First-principles data

* YAu$_2$In$_2$ in I4/mmm, tetragonal: AM05 density of states within about 0.2 eV of the Fermi energy 0.472 states/eV per atom
* Y$_2$Ru$_3$Pt in R$\bar{3}$m, rhombohedral: r2SCAN density of states within about 0.2 eV of the Fermi energy 0.629 states/eV per atom, shear modulus (VRH average) 62.15 GPa, Young's modulus (Voigt–Reuss–Hill average) 167.1 GPa, C$_{11}$ 270.0 GPa, C$_{12}$ 174.8 GPa, C$_{13}$ 113.3 GPa
* HfAl2 in P6/mmm, on the lattice of YAl2: TM density of states within about 0.2 eV of the Fermi energy 0.451 states/eV per atom, average electron speed at the Fermi level 6.504 10⁵ m/s
* Ba$_2$Au$_3$ in R$\bar{3}$m, rhombohedral: BEEF-vdW density of states within about 0.2 eV of the Fermi energy 0.571 states/eV per atom
* TaInS$_2$ in P$\bar{6}$m2, hexagonal, ε = +2.4% along [0001], all other strain components zero: HSE06 density of states within about 0.2 eV of the Fermi energy 0.351 states/eV per atom, average electron speed at the Fermi level 5.495 10⁵ m/s
* HfNi$_2$P$_2$ in P$\bar{3}$m1, trigonal: LDA (remark: doubtful: the average over energy may be far from the value at the Fermi level itself, and can even change the other way) density of states within about 0.2 eV of the Fermi energy 0.708 states/eV per atom
* A15 V$_3$Sb: MS1 (remark: doubtful: the average over energy may be far from the value at the Fermi level itself, and can even change the other way) density of states within about 0.2 eV of the Fermi energy 0.424 states/eV per atom
* IrAgZn4Si2 in P-6m2, on the lattice of IrRhZn4Si2: r2SCAN density of states within about 0.2 eV of the Fermi energy 0.222 states/eV per atom
* ZrNb2Al2 in P4/mbm: r2SCAN density of states within about 0.2 eV of the Fermi energy 0.610 states/eV per atom
* VCr7 in I4/mmm: AM05 density of states within about 0.2 eV of the Fermi energy 0.605 states/eV per atom
* Pd$_3$Zn in Pm$\bar{3}$m, cubic, under biaxial strain of -0.75% in the (001) plane: r2SCAN-L density of states within about 0.2 eV of the Fermi energy 1.061 states/eV per atom, average electron speed at the Fermi level 3.462 10⁵ m/s, strain energy E$_s$ -0.028 meV per atom, average in-plane stress (σ$_{xx}$ + σ$_{yy}$)/2 (tensile > 0) -0.642 GPa
* BaAg2Si2 in I4/mmm, +2% biaxial strain in the (110) plane: LDA (VWN) density of states within about 0.2 eV of the Fermi energy 0.366 states/eV per atom
* Nb in Fddd, orthorhombic, at a pressure of 3 GPa: WC density of states within about 0.2 eV of the Fermi energy 1.083 states/eV per atom, average electron speed at the Fermi level 5.755 10⁵ m/s
* La$_5$Ga in Cmmm, orthorhombic: HSE06 density of states within about 0.2 eV of the Fermi energy 1.011 states/eV per atom
* Hf$_2$V$_3$Ni in R$\bar{3}$m, rhombohedral: r2SCAN density of states within about 0.2 eV of the Fermi energy 0.874 states/eV per atom
* Hf$_3$Bi in Pm$\bar{3}$n, cubic, in the Nb$_3$Bi lattice: r2SCAN+rVV10 density of states within about 0.2 eV of the Fermi energy 1.016 states/eV per atom